Calculations on Ca5ScMg6 (Immm) with r²SCAN yield a Ca 3d projected DOS at the Fermi level (states/eV per Ca atom) of 0.73 and a Sc 3d projected DOS at the Fermi level (states/eV per Sc atom) of 1.85.

With r²SCAN, we obtain for CaC6 (P63/mmc) a Ca 3d projected DOS at the Fermi level (states/eV per Ca atom) of 0.36 and a C 2p projected DOS at the Fermi level (states/eV per C atom) of 0.14.

With r²SCAN, we obtain for WRhPt (I4mm) a W 5d projected DOS at the Fermi level (states/eV per W atom) of 0.80, a Rh 4d projected DOS at the Fermi level (states/eV per Rh atom) of 0.71 and a Pt 5d projected DOS at the Fermi level (states/eV per Pt atom) of 0.40.

With r²SCAN, we obtain for Sr6Sn2Ge (P-62m) a Sr 4d projected DOS at the Fermi level (states/eV per Sr atom) of 0.010, a Sn 5s projected DOS at the Fermi level (states/eV per Sn atom) of 0.00, a Sn 5p projected DOS at the Fermi level (states/eV per Sn atom) of 0.026, a Ge 4s projected DOS at the Fermi level (states/eV per Ge atom) of 0.002 and a Ge 4p projected DOS at the Fermi level (states/eV per Ge atom) of 0.007.